First-principles data

r²SCAN with HSE06's shift gives amorphous Si21.6B9Ca7.3Y2.8O41.5N17.8 (remark: a learned potential made the glass) a calculated Tauc gap energy ET of 5.205 eV and a refractive index n at λ = 633 nm of 1.746.
r²SCAN with HSE06's shift predicts that amorphous Al51Ti36Hf13 oxide (remark: a learned potential made the glass) has a calculated Tauc gap energy ET of 4.290 eV and a refractive index n at λ = 633 nm of 1.999.
r²SCAN with HSE06's shift gives amorphous Si36.8B3.2O23.4N36.6 (remark: a learned potential made the glass) a calculated Tauc gap energy ET of 4.974 eV and a refractive index n at λ = 633 nm of 1.850.
r²SCAN with HSE06's shift predicts that amorphous Hf-Nb-Ta-O (cation ratio Hf:Nb:Ta = 52:31:17) (remark: a learned potential made the glass) has a calculated Tauc gap energy ET of 4.404 eV and a refractive index n at λ = 633 nm of 2.098.
r²SCAN with HSE06's shift predicts that amorphous Al27.7Ba17.7O45.3N9.3 (remark: a learned potential made the glass) has a calculated Tauc gap energy ET of 4.126 eV and a refractive index n at λ = 633 nm of 1.827.
r²SCAN with HSE06's shift gives amorphous germanium-arsenic-selenium (14 at.% Ge, 18 at.% As and 68 at.% Se) (remark: a learned potential made the glass; this method failed a lab check: Tauc gap, between like materials) a calculated Tauc gap energy ET of 1.795 eV.
r²SCAN with HSE06's shift predicts that amorphous Al-La-Ba-O (cation ratio Al:La:Ba = 49:34:17) (remark: a learned potential made the glass) has a calculated Tauc gap energy ET of 5.495 eV and a refractive index n at λ = 633 nm of 1.839.
r²SCAN with HSE06's shift gives amorphous Hf55Al40Zr5 oxide (remark: a learned potential made the glass) a calculated Tauc gap energy ET of 5.582 eV and a refractive index n at λ = 633 nm of 1.958.
r²SCAN with HSE06's shift predicts that amorphous Si-Ge-Nb-Ga-O (cation ratio Si:Ge:Nb:Ga = 55:19:15:11) (remark: a learned potential made the glass) has a calculated Tauc gap energy ET of 5.143 eV and a refractive index n at λ = 633 nm of 1.608.
r²SCAN with HSE06's shift predicts that amorphous germanium-arsenic-antimony-tellurium (11 at.% Ge, 6 at.% As, 12 at.% Sb and 71 at.% Te) (remark: a learned potential made the glass; this method failed a lab check: Tauc gap, between like materials) has a calculated Tauc gap energy ET of 0.549 eV.
r²SCAN with HSE06's shift gives amorphous germanium-antimony-selenium (30 at.% Ge, 21 at.% Sb and 49 at.% Se) (remark: a learned potential made the glass; this method failed a lab check: Tauc gap, between like materials) a calculated Tauc gap energy ET of 0.828 eV.
r²SCAN with HSE06's shift predicts that amorphous Si73Al27 oxynitride with 43% N (remark: a learned potential made the glass) has a calculated Tauc gap energy ET of 5.447 eV and a refractive index n at λ = 633 nm of 1.774.
r²SCAN with HSE06's shift predicts that amorphous Si59Al25Ti16 oxide (remark: a learned potential made the glass) has a calculated Tauc gap energy ET of 4.760 eV and a refractive index n at λ = 633 nm of 1.651.
r²SCAN with HSE06's shift gives amorphous Ta-Si-Hf-O (cation ratio Ta:Si:Hf = 53:25:22) (remark: a learned potential made the glass) a calculated Tauc gap energy ET of 5.030 eV and a refractive index n at λ = 633 nm of 1.948.
r²SCAN with HSE06's shift gives amorphous Ta-Hf-O (cation ratio Ta:Hf = 62:38) (remark: a learned potential made the glass) a calculated Tauc gap energy ET of 4.732 eV and a refractive index n at λ = 633 nm of 2.083.
r²SCAN with HSE06's shift gives amorphous Nb/Ti-doped Al2O3 (7 cation % Nb and 5 cation % Ti) (remark: a learned potential made the glass) a calculated Tauc gap energy ET of 4.468 eV and a refractive index n at λ = 633 nm of 1.772.